[DFT-PBEsol] TiCoGe (P-62m), +3.6% biaxial strain in the (0001) plane, other dimensions held (remark: without LO-TO splitting): highest phonon wavenumber at q = 0 (without LO–TO splitting) = 284 cm^-1
[DFT-HSE06] HfIn2 (P4/mmm) (remark: without LO-TO splitting): highest phonon wavenumber at q = 0 (without LO–TO splitting) = 154 cm^-1
[DFT-PBEsol] InPS3Se (P1) (remark: without LO-TO splitting): highest phonon wavenumber at q = 0 (without LO–TO splitting) = 536 cm^-1
[DFT-PBEsol] PbGe8Si3 (P3m1) (remark: without LO-TO splitting): highest phonon wavenumber at q = 0 (without LO–TO splitting) = 379 cm^-1